{"formula": "Ta_2/α-cristobalite SiO2(101) with 4.9 single Si–OH groups per nm²", "xc": "r²SCAN+rVV10", "remark": "this method missed its lab check; reactions weren't searched for, so a lower one may exist", "energy of the configuration with broken surface bonds relative to the lowest-energy intact one [eV]": -5.06}